{"compound": "C10H12MnN2O8S2", "space_group": "P21/c", "method": "r²SCAN+rVV10", "E_above_hull [meV/atom]": 204, "E_coh [eV atom⁻¹]": 4.77, "density [g cm⁻³]": 1.97}
{"compound": "ZnGa2S4", "space_group": "I-42m", "method": "HSE06", "calculated lowest direct bandgap [eV]": 3.13, "calculated Eg (with SOC) [eV]": 3.10}
{"compound": "K2N2SO5", "space_group": "Pnma", "method": "r²SCAN", "E(VB) − E(VB−1) [eV]": 0.00}
{"compound": "lanthanum titanium oxide (La3Ti4O12)", "space_group": "No. 38", "method": "r²SCAN+U", "La 5d partial density of states at the Fermi level per eV per La atom": 0.034, "La 4f partial density of states at the Fermi level per eV per La atom": 0.045, "Ti 3d partial density of states at the Fermi level per eV per Ti atom": 0.69, "O 2p partial density of states at the Fermi level per eV per O atom": 0.021}
{"compound": "SmYGeI2", "space_group": "P3m1", "method": "HSE06", "remark": "4f levels left out", "calculated lowest direct bandgap [eV]": 0.87}
{"compound": "calcium tin antimonide (CaSnSb2)", "space_group": "No. 140", "method": "r²SCAN+rVV10", "unscreened free-electron (Drude) plasma energy [eV]": 2.13, "smallest principal value of unscreened ħω_p [eV]": 2.04, "energy of the lowest plasmon mode [eV]": 14.03, "total solar absorptance of an opaque surface [%]": 50, "VLT (10 nm film) [%]": 18, "bandwidth of hyperbolic dispersion [eV]": 0.00}
{"compound": "rubidium cerium bromide (RbCe2Br7)", "space_group": "No. 65", "method": "r²SCAN+U", "E_above_hull [meV/atom]": 50, "density [g cm⁻³]": 3.85}
{"compound": "Ca-Y-Pt compound Ca2Y3Pt2", "space_group": "No. 12", "method": "r²SCAN", "ΔEf [eV atom⁻¹]": -0.8}